Formula	Space group	System	Functional	Bulk modulus [GPa]
Ca3RuO6	R-3	-	r2SCAN	115
tetragonal W3P	I-42m, tetragonal	-	r2SCAN	309
orthorhombic Mg3MnO4	Cmmm, orthorhombic	-	r²SCAN+U	165
FeSi-type RuGe	-	-	r2SCAN	187
MgFeCrO4	Imma	-	r²SCAN+U+rVV10	183
tetragonal Ca2SbH	P4/nmm, tetragonal	-	r2SCAN	45
orthorhombic YZr3N4	Cmmm, orthorhombic	-	r2SCAN	239
chalcopyrite LiGaTe2	I-42d	-	r²SCAN+rVV10	31
β-Y5Mg24	-	-	PBEsol	41
hexagonal YGa2	P6/mmm, hexagonal	-	r2SCAN	82
tetragonal Cr5GeB2	I4/mcm, tetragonal	-	r2SCAN	155
trigonal RaCd2P2	P-3m1, trigonal	-	r²SCAN+rVV10	57
monoclinic Mg2AsF	P21/m, monoclinic	-	r2SCAN	41
monoclinic Ba4Ga2O7	P21/c, monoclinic	-	r²SCAN+rVV10	70
tetragonal K2Na4Be2O5	P42/mnm, tetragonal	-	r2SCAN	60
rhombohedral BaRu6Rh6Si6	R-3m, rhombohedral	no spin	r2SCAN	174
hexagonal HfMoP	P-62m, hexagonal	-	r²SCAN+rVV10	220
monoclinic Li7Ti5O12	C2/m, monoclinic	-	r2SCAN	127
hexagonal FeRh3	P63/mmc, hexagonal	-	r2SCAN	243
CdGaSbS	R3m	-	r²SCAN+rVV10	58
tetragonal BaCrN2	I-42d, tetragonal	-	r2SCAN	112
hexagonal Ti6Ga2P	P-62m, hexagonal	-	r2SCAN	139
tetragonal Ag2CuNbTe4	P-42m, tetragonal	-	r²SCAN+rVV10	28
monoclinic rhenium dinitride	P21/c, monoclinic	-	r2SCAN	410
rhombohedral HgCd4Te5	R3m, rhombohedral	-	r²SCAN+rVV10	43
cubic K2CdZnF6	Fm-3m, cubic	-	r2SCAN	75
hexagonal Zr5ZnSn3	P63/mcm, hexagonal	-	r2SCAN	114
tetragonal HfMn4Ni15	P4/mmm, tetragonal	-	r2SCAN	191
cubic Na6(SO4)2ClF	Fm-3m, cubic	-	r2SCAN	47
tetragonal Fe5Al4Si	P4/mmm, tetragonal	-	r2SCAN	159
ScTiO3	R-3	-	r²SCAN+U	195
orthorhombic MgAl2SiN4	Pmn21, orthorhombic	-	r2SCAN	199